DFT results

According to PBEsol, fcc Ir (space group Fm-3m) has a lattice constant a of 3.833 Å, a density of 22.66 g/cm³, a mean distance to the nearest neighbour of 2.711 Å and a shortest distance from Ir to another atom of 2.711 Å. Experiment gives Ir (Fm-3m) a = 3.84 Å (fcc, 298 K) and a density of 22420 kg/m³ (fcc, 290 K).

At the LDA level, a 2D form of Bi1 In1 Te3 shows a lattice constant a of 4.243 Å, a lattice constant b of 7.335 Å, a mean distance to the nearest neighbour of 2.941 Å and a height between the outermost atoms of 7.283 Å.

At the PBE level, C1 Co3 Fe3 Ga2 (space group P4mm) (+1% (001) biaxial strain) shows a lattice constant a of 3.809 Å, a lattice constant c of 7.036 Å, a density of 8.065 g/cm³, a mean distance to the nearest neighbour of 2.180 Å, a shortest distance from Co to its first shell of neighbours of 1.887 Å and a longest distance from Co to its first shell of neighbours of 1.905 Å.

According to PBE, Pb2ZrSnO6 (space group Pmm2) (-0.5% biaxial strain in the (001) plane) has a lattice constant a of 4.128 Å, a lattice constant b of 8.206 Å, a lattice constant c of 4.264 Å, a density of 8.282 g/cm³, a mean distance to the nearest neighbour of 2.137 Å and a shortest distance from Zr to its first shell of neighbours of 1.974 Å.

According to PBE+D3(BJ), ordered W0.5Mo0.5NI (space group P-6m2) (at 5 GPa) has a lattice constant a of 3.097 Å, a lattice constant c of 11.00 Å, a density of 10.20 g/cm³, a mean distance to the nearest neighbour of 2.433 Å and a mean distance from the I site to its 13 nearest neighbours of 2.996 Å.

At the PBEsol level, ordered Hf0.5Ti0.5OS (space group Cmmm) (at 4 GPa) shows a lattice constant a of 6.624 Å, a lattice constant b of 8.582 Å, a lattice constant c of 3.121 Å, a density of 6.036 g/cm³, a mean distance to the nearest neighbour of 2.138 Å and a shortest distance from O to its first shell of neighbours of 1.980 Å.

At the PBE level, Ba2 La3 Ni3 Si4 (space group P-62m) shows a lattice constant a of 8.937 Å and a lattice constant c of 4.331 Å.

At the PBE+D3(BJ) level, S8 Ta3 W1 (space group Imm2) (+1.2% (010) biaxial strain) shows a lattice constant a of 3.308 Å, a lattice constant b of 23.39 Å, a lattice constant c of 5.731 Å, a density of 7.363 g/cm³, a mean distance to the nearest neighbour of 2.452 Å and a shortest distance from S to its first shell of neighbours of 2.428 Å.

According to PBEsol, Ba2 La1 Nb1 O6 (space group C2/m) (-3% (001) biaxial strain) has a lattice constant a of 10.14 Å, a lattice constant b of 5.866 Å, a lattice constant c of 6.201 Å, a density of 6.484 g/cm³, a mean distance to the nearest neighbour of 2.164 Å and a shortest distance from O to its first shell of neighbours of 1.983 Å.

At the r2SCAN level, Ga1 In1 O6 Zn3 (space group R3m) shows a lattice constant a of 3.334 Å, a lattice constant c of 41.75 Å, a density of 5.910 g/cm³ and a mean distance to the nearest neighbour of 1.986 Å.

According to rVV10, TiPtS2Se2 (space group C2/m) has a lattice constant a of 13.13 Å, a lattice constant b of 3.600 Å, a lattice constant c of 6.081 Å, a density of 5.999 g/cm³, a mean distance to the nearest neighbour of 2.493 Å and a β of the conventional cell of 116.4 °.

According to r2SCAN, Ag has a lattice constant a of 4.107 Å, a density of 10.35 g/cm³, a mean distance to the nearest neighbour of 2.904 Å and a shortest distance from Ag to another atom of 2.904 Å. Experiment gives it a = 4.09 Å (fcc) and a density of 10.5 g/cm³ (pure).

At the PBE level, Ga1 In1 O3 (space group R3c) shows a lattice constant a of 5.323 Å, a lattice constant c of 14.03 Å, a density of 6.730 g/cm³ and a mean distance to the nearest neighbour of 1.998 Å.

At the r2SCAN level, FeSi-type RuSi (space group P2_13) shows a lattice constant a of 4.708 Å, a density of 8.219 g/cm³, a mean distance to the nearest neighbour of 2.380 Å and a shortest distance from Ru to another atom of 2.380 Å. Experimentally, it has a = 4.703 Å (FeSi type) and a density of 8.25 g/cm³ (FeSi type).

At the PBE level, Fe1 Mn1 Ni1 Pt1 (space group Pmmm) (+0.5% (001) biaxial strain) shows a lattice constant a of 3.676 Å, a lattice constant b of 3.797 Å, a lattice constant c of 3.768 Å, a density of 11.51 g/cm³, a mean distance to the nearest neighbour of 2.632 Å and a shortest distance from Ni to its first shell of neighbours of 2.632 Å.

At the r2SCAN level, Al3 O6 Sc1 (space group Cm) shows a lattice constant a of 12.17 Å, a lattice constant b of 3.017 Å, a lattice constant c of 5.755 Å, a density of 3.580 g/cm³, a mean distance to the nearest neighbour of 1.808 Å and a β of the conventional cell of 103.0 °.

At the r2SCAN level, Cd1 Mg2 O6 Zn3 (space group Cm) (uniaxial [001] strain of -0.75%) shows a lattice constant a of 12.04 Å, a lattice constant b of 3.311 Å, a lattice constant c of 7.731 Å, a density of 5.037 g/cm³, a mean distance to the nearest neighbour of 1.982 Å and a shortest distance from Cd to its first shell of neighbours of 2.155 Å.

According to PBEsol, W3GaN (space group Pm-3m) has a lattice constant a of 4.084 Å, a density of 15.49 g/cm³, a mean distance to the nearest neighbour of 2.211 Å, a shortest distance from N to its first shell of neighbours of 2.042 Å and a longest distance from N to its first shell of neighbours of 2.042 Å.

According to PBE, Cd1 Mn1 O2 (space group R-3m) (at 10 GPa) has a lattice constant a of 3.199 Å, a lattice constant c of 15.73 Å, a density of 7.124 g/cm³, a mean distance to the nearest neighbour of 2.228 Å, a shortest distance from O to its first shell of neighbours of 2.188 Å and a longest distance from O to its first shell of neighbours of 2.347 Å.

According to PBEsol, C5 Si1 (space group P3m1) (+1.5% (0001) biaxial strain) has a lattice constant a of 2.756 Å, a lattice constant c of 6.734 Å, a density of 3.305 g/cm³, a mean distance to the nearest neighbour of 1.591 Å, a shortest distance from C to its first shell of neighbours of 1.527 Å and a longest distance from C to its first shell of neighbours of 1.672 Å.

According to PBE, ordered Ba0.5Ca0.5TiO3 (space group Amm2) (+1% (001) biaxial strain) has a lattice constant a of 7.921 Å, a lattice constant b of 5.690 Å, a lattice constant c of 5.678 Å, a density of 4.790 g/cm³, a mean distance to the nearest neighbour of 2.029 Å and a shortest distance from Ba to its first shell of neighbours of 2.755 Å.

At the PBE+D3(BJ) level, Nb1 S2 Se2 W1 (space group P-6m2) shows a lattice constant a of 3.273 Å, a lattice constant c of 12.39 Å, a density of 7.207 g/cm³, a mean distance to the nearest neighbour of 2.500 Å, a shortest distance from S to its first shell of neighbours of 2.434 Å and a longest distance from S to its first shell of neighbours of 2.434 Å.

At the r2SCAN level, ordered SnS1.5Se0.5 (space group Imm2) (uniaxial [100] strain of +1.2%) shows a lattice constant a of 7.514 Å, a lattice constant b of 7.525 Å, a lattice constant c of 10.49 Å, a density of 4.621 g/cm³, a mean distance to the nearest neighbour of 2.598 Å and a shortest distance from Sn to its first shell of neighbours of 2.571 Å.

At the r2SCAN level, Mg2NiCd2Zn (space group F222) shows a lattice constant a of 5.349 Å, a lattice constant b of 8.665 Å, a lattice constant c of 18.41 Å, a density of 6.187 g/cm³, a mean distance to the nearest neighbour of 2.639 Å and a shortest distance from Cd to its first shell of neighbours of 2.692 Å.

At the PBEsol level, a 2D form of Mo1 S1 Se1 shows a lattice constant a of 3.202 Å, a mean distance to the nearest neighbour of 2.435 Å and a height between the outermost atoms of 3.224 Å.

At the PBE+D3(BJ) level, ordered W0.75Mo0.25Se1.5Te0.5 (space group Pm) (-0.8% (001) biaxial strain) shows a lattice constant a of 5.719 Å, a lattice constant b of 3.307 Å, a lattice constant c of 13.16 Å, a density of 9.184 g/cm³, a mean distance to the nearest neighbour of 2.560 Å and a shortest distance from Se to its first shell of neighbours of 2.528 Å.

According to PBE, BaCaV2O6 (space group P4/mmm) (spins alternating (001) planes) has a lattice constant a of 3.889 Å, a lattice constant c of 7.760 Å, a density of 5.308 g/cm³ and a mean distance to the nearest neighbour of 2.079 Å.

According to PBEsol, C1 P1 Ti1 W1 (space group R3m) has a lattice constant a of 3.133 Å, a lattice constant c of 17.57 Å, a density of 9.160 g/cm³, a mean distance to the nearest neighbour of 2.214 Å, a shortest distance from Ti to its first shell of neighbours of 2.096 Å and a longest distance from Ti to its first shell of neighbours of 2.096 Å.

According to PBEsol, ordered Mg0.25Zn0.75O (space group P3m1) (-2% (0001) biaxial strain) has a lattice constant a of 3.186 Å, a lattice constant c of 10.58 Å, a density of 5.080 g/cm³, a mean distance to the nearest neighbour of 1.960 Å, a shortest distance from Mg to its first shell of neighbours of 1.945 Å and a longest distance from Mg to its first shell of neighbours of 1.972 Å.

According to PBEsol, Mg1 O6 Os1 Sr2 (space group Fm-3m) has a lattice constant a of 7.864 Å, a density of 6.633 g/cm³, a mean distance to the nearest neighbour of 2.100 Å, a shortest distance from Mg to its first shell of neighbours of 2.015 Å and a longest distance from Mg to its first shell of neighbours of 2.015 Å.

According to PBE, ordered Cu2Sb0.5As0.5 (space group P4mm) has a lattice constant a of 3.944 Å, a lattice constant c of 6.049 Å, a density of 7.959 g/cm³ and a mean distance to the nearest neighbour of 2.555 Å.

According to PBE, ordered Sc0.6In0.4N (space group R-3m) has a lattice constant a of 3.264 Å, a lattice constant c of 39.33 Å, a density of 5.966 g/cm³, a mean distance to the nearest neighbour of 2.276 Å, a shortest distance from Sc to its first shell of neighbours of 2.255 Å and a longest distance from Sc to its first shell of neighbours of 2.288 Å.